β-Ga₂O₃, S at the O position complexed with Be at the Ga position, charge 0, spin 1/2, on the Ga site with 4 O at a mean 1.84 Å and the O site with 3 Ga at a mean 1.91 Å, about Cs symmetry, nucleus: Ga with 4 O at 1.83 to 1.87 Å, 3.25 Å from the atom with the most spin, mean of 2 alike by HSE06 (remark: this charge is never the stable one) => CQ(⁶⁹Ga) 15.9 MHz, quadrupolar asymmetry parameter ηQ 0.26, Voronoi atomic spin population ρ 0.001 electrons, s-projected spin magnetization within the atom's PAW sphere -0.001 electrons, p-orbital spin population in the atom's PAW sphere -0.002 electrons
wurtzite GaN (space group P63mc), B on Ga's site next to Sc on Ga's site, charge +1, spin 1/2, about Cs symmetry, nucleus: Ga with 4 N at 1.92 to 2.03 Å, 5.22 Å from the atom with the most spin, mean of 2 alike by DD-PBE0 on HSE06 geometries => CQ(⁶⁹Ga) 21.2 MHz, Voronoi atomic spin population ρ 0.000 electrons